Calculated properties

Crystal & Symmetry & System & Theory & Remark & Result \\
\hline
Al$_4$Pt$_3$Ni$_3$Co$_2$ & Pm & 15 GPa & r2SCAN & - & DOS within ~0.4 eV of E$_F$ 0.583 states/eV per atom; spin polarization near the Fermi level -29.45 %; largest on-site spin moment 1.651 μB \\
Al$_3$Mn & P4$_2$/mnm & - & PBEsol & - & DOS within ~0.4 eV of E$_F$ 0.393 states/eV per atom; spin polarization near the Fermi level 28.14 %; largest on-site spin moment 0.959 μB \\
InPu$_2$Ge & P4/mmm & - & LDA & not the ground state & DOS within ~0.4 eV of E$_F$ 2.334 states/eV per atom; largest normal-mode wavenumber at the simulation cell's Brillouin-zone center 163.7 cm^-1; largest on-site spin moment 5.036 μB \\
Ni$_3$Mn$_2$CoW$_6$ & P4mm & - & WC & - & DOS within ~0.4 eV of E$_F$ 0.882 states/eV per atom; spin polarization near the Fermi level -9.05 %; largest on-site spin moment 1.795 μB \\
CrPd9Ag2 & P4/mmm & spins alternating (001) planes & r2SCAN & - & DOS within ~0.4 eV of E$_F$ 1.059 states/eV per atom; largest on-site spin moment 3.386 μB; energy relative to the FM-initialized state 22.01 meV per Cr atom \\
CoGaGe & Pnma & - & LDA & - & DOS within ~0.4 eV of E$_F$ 0.598 states/eV per atom \\
Nb$_3$Si$_5$C$_8$ & P3m1 & - & HSE06 & - & DOS within ~0.4 eV of E$_F$ 0.265 states/eV per atom \\
Bi$_4$InSe$_7$ & P$\bar{3}$m1 & (0001)-plane biaxial strain: -2% & rVV10 & doubtful: the average over energy may be far from the value at the Fermi level itself, and can even change the other way & DOS within ~0.4 eV of E$_F$ 0.237 states/eV per atom \\
AgNi$_2$S$_4$ & P2/m & in the Pt$_2$AgS$_4$ lattice & r2SCAN & - & DOS within ~0.4 eV of E$_F$ 0.421 states/eV per atom \\
Ti2Al3Co3 & R-3m & - & AM05 & doubtful: the average over energy may be far from the value at the Fermi level itself, and can even change the other way & DOS within ~0.4 eV of E$_F$ 0.760 states/eV per atom \\
Al$_6$CuCoPt$_4$ & I4/mmm & (001)-plane biaxial strain: -1% & r2SCAN & - & DOS within ~0.4 eV of E$_F$ 0.339 states/eV per atom; strain energy 0.992 meV atom⁻¹; average in-plane stress (σ$_{xx}$ + σ$_{yy}$)/2 (tensile > 0) -1.260 GPa \\
FeTa$_4$P & P4/mcc & (001)-plane biaxial strain: -1.2% & vdW-DF-cx & - & DOS within ~0.4 eV of E$_F$ 0.819 states/eV per atom \\
HfTaNb2Ni4Si8 & I4mm & no spin & PBEsol & - & DOS within ~0.4 eV of E$_F$ 0.583 states/eV per atom; total energy minus that of the run with ferromagnetic starting moments 0.12 meV per Ni atom \\
Ag$_6$Ti$_2$HfMg$_3$ & Cmmm & ε_[100] = +1%, uniaxial & PBEsol & - & DOS within ~0.4 eV of E$_F$ 0.712 states/eV per atom; spin polarization near the Fermi level 5.69 %; largest on-site spin moment 0.797 μB; strain energy 0.262 meV atom⁻¹; uniaxial stress σ (positive in tension) 0.717 GPa \\
ReTa$_4$Te$_{10}$ & Cm & - & r2SCAN & - & DOS within ~0.4 eV of E$_F$ 0.465 states/eV per atom \\
Ru11Si5 & Pm-3m & on the lattice of Fe11Si5 & r2SCAN+rVV10 & - & DOS within ~0.4 eV of E$_F$ 0.672 states/eV per atom \\
GaCo$_3$Mn$_5$Nb$_3$ & P3m1 & - & HSEsol & - & DOS within ~0.4 eV of E$_F$ 0.652 states/eV per atom \\
ordered CdSn$_{0.5}$Ge$_{0.5}$As$_2$ & Ama2 & - & PBEsol & - & DOS within ~0.4 eV of E$_F$ 0.212 states/eV per atom; E − E(I$\bar{4}$2m ordering) 25.76 meV atom⁻¹ \\
Pd$_{12}$WMg$_3$ & P4/mmm & 12 GPa & HSE06 & - & DOS within ~0.4 eV of E$_F$ 0.434 states/eV per atom \\
C$_{20}$H$_{20}$F$_6$O$_4$PS$_{12}$ & P$\bar{1}$ & - & r2SCAN+D4 & - & DOS within ~0.4 eV of E$_F$ 0.068 states/eV per atom \\
In$_4$Ni$_8$Ti$_2$ScZr & I4/mmm & - & mBEEF & - & DOS within ~0.4 eV of E$_F$ 0.687 states/eV per atom \\
VMo2NbS8 & P2/m & - & r2SCAN+rVV10 & - & DOS within ~0.4 eV of E$_F$ 0.651 states/eV per atom \\
Al$_6$N$_3$P$_2$As & Pmm2 & 16 GPa & HSE06 & - & DOS within ~0.4 eV of E$_F$ 0.072 states/eV per atom \\
Pd$_3$Te$_8$ & R$\bar{3}$ & 2 GPa & r2SCAN & - & DOS within ~0.4 eV of E$_F$ 0.494 states/eV per atom \\